Simulation summary

intermetallic Zr₂Rh [I4/mcm], (101)-oriented surface, 10.5 Å slab
functional: PET-MAD-S 1.6 (machine-learned potential)
specific surface energy: 1.86 J/m2

CrSiTe3 [R-3], P substituting for Te, 1 in 18
functional: DFT-LDA
remark: doubtful: it includes the strain energy of another functional's geometry
ΔE_sub: 0.65 eV